## LuNi4P2 (space group P42/mnm), species: P
r2SCAN meta-GGA results
reaction energy for loss of P as a solid: 2.12 eV per P atom
first-step mass loss due to P release: 11.5 %